Simulation summary

compound & case & method & remark & result \\
\hline
CH3CH2CH3 on the Co/Si-terminated (100) surface of CoSi & - & detailed balance with unit sticking on r2SCAN+rVV10//rev-vdW-DF2 & the same calculation in rev-vdW-DF2 missed its lab check on binding energies; the slab's lower magnetic state isn't used & log10 of the thermal desorption rate constant k_des in s⁻¹ at 200 °C 9.7; log10 of the thermal desorption rate constant k_des in s⁻¹ at 300 °C 10.6; log10 of the thermal desorption rate constant k_des in s⁻¹ at 400 °C 11.2 \\
adsorbate-free Mo(110) & Si atom (in C3H7Si; bonded to C, and to 4 Mo of the surface) of reacted Si(nPr)Cl3 (split into C3H7Si (on Mo) and 3 × Cl (on Mo)), surface concentration Γ = 0.89 nm⁻² & PBEsol ΔSCF on r2SCAN+rVV10 geometries & not checked against measurements; other products may be lower & core-level Si 2p3/2 binding-energy shift (relative to Si bonded to C and 3 Cl in gaseous Si(nPr)Cl3, after adding the adsorbate-free surface's work function) -5.23 eV \\
the gas-phase reaction BiH2(OiPr) → BiH2(OH) + propene & - & transition-state theory on ωB97M-V//PBE0-D3(BJ) & not checked against measurements & log10 of the first-order rate coefficient at the high-pressure limit, in s⁻¹, at 200 °C -14.2; log10 of the first-order rate coefficient at the high-pressure limit, in s⁻¹, at 300 °C -9.3; log10 of the first-order rate coefficient at the high-pressure limit, in s⁻¹, at 400 °C -5.8 \\
4H-CSi & Co at the C position, at the 2a Wyckoff position with 4 Si nearest neighbours, average distance 1.89 Å & DD-RSH-CAM & this method missed its lab check on levels & 300 K emission peak width (FWHM) for capture of a CBM electron by the +2 charge state 0.44 eV \\
amorphous In-Ga-Zn oxide (In:Ga:Zn = 3:1:1) & In atom (neighbours O at 2.11, 2.13, 2.15 and 2.21 Å; nearest metal Zn at 2.98 Å; 2.12 Å from the defect) at an O vacancy (charge +1; the missing O was bonded to 3 In; nearest metals In at 1.9 Å, In at 2.1 Å, In at 2.7 Å, Zn at 3.2 Å and In at 3.6 Å) & DFT-r2SCAN & not checked against measurements; a learned potential made the glass; this method's Ga and In couplings were 30 to 70% too small in two measured radicals; the isotropic part lacks core polarization; this form is never the stable one in HSE06 & ¹¹⁵In hyperfine tensor average (Axx + Ayy + Azz)/3 1516 MHz; smallest-magnitude principal value of the ¹¹⁵In hyperfine tensor 1441 MHz; principal hyperfine parameter Aii of ¹¹⁵In (second largest in magnitude) 1443 MHz; principal value of A(¹¹⁵In) with the largest magnitude 1662 MHz \\
Y-doped m-ZrO2 (P21/c), 12.5 cat% Y, with 3.12% compensating O vacancies & relaxed lattice parameters and positions (zero stress), one Zr28Y4O62 SQS, no configurational averaging & DFT-HSE06 & not checked against measurements & pseudocubic short-axis length 5.192 Å; intermediate pseudocubic lattice parameter 5.219 Å; longest pseudocubic axis 5.343 Å \\
gas-phase reaction Al(iPr-amd)I2 → Al(CH3)I2 + CH3CH(CH3)NC(CH3)NCHCH3 & iPr-amd: N,N'-diisopropylacetamidinate & optB88-vdW//PBE0-D3(BJ) & not checked against measurements & molar enthalpy of reaction at 298 K 270.6 kJ/mol \\
amorphous oxide with a metal composition of In:Ga:Zn = 4:2:3 & O atom (bonded to 2 In and 1 Ga at 1.79 to 2.17 Å), defect-free, melt-quenched sample 5 & r2SCAN with semicore states & such values missed their lab check; a learned potential made the glass & ¹⁷O quadrupolar coupling constant C_Q 5.50 MHz \\
amorphous SiO2 with 4.1 OH groups/nm² & N atom (in C8H25N4Sn; bonded to 2 C and Sn; accepting an H bond from O) of reacted Sn(NMe2)4 (turned into C8H25N4Sn (with H from the slab, on O)), surface concentration Γ = 0.69 nm⁻² & HSE06 ΔSCF on r2SCAN+rVV10 geometries & not checked against measurements; one small patch, and a learned potential made the glass; the surface is metastable, as it has a lower form; other products may be lower & N 1s XPS peak shift in binding energy, referenced to the N site bonded to 2 C and Sn in the gas-phase TDMASn precursor 1.02 eV \\
single Ag atom on a free-standing 1H-MoS2 sheet one layer thick, with one S vacancy on its upper face, stretched 4% biaxially & at the saddle point for penetration through the sheet & r2SCAN+rVV10 & - & E_def of the sheet 3.62 eV \\
Ir(CO)2 on the Al/Ir-terminated (110) surface of IrAl & - & optB88-vdW//rev-vdW-DF2 & the same calculation in rev-vdW-DF2 missed its lab check & formation energy w.r.t. Ir(s) + CH4(g) + H2O(g) + H2(g) 2.37 eV \\
amorphous indium-gallium oxide (1:1 In:Ga) & O atom (bonded to 1 In and 2 Ga; 2.69 Å from the defect) at an O vacancy holding one H (charge +1; as H on metal; the missing O was bonded to 3 In; nearest metals In at 2.0 Å, In at 2.1 Å, In at 2.5 Å, Ga at 3.2 Å and In at 3.5 Å) & LAK on r2SCAN geometries & such values missed their lab check; a learned potential made the glass & ¹⁷O quadrupolar coupling constant C_Q 6.04 MHz \\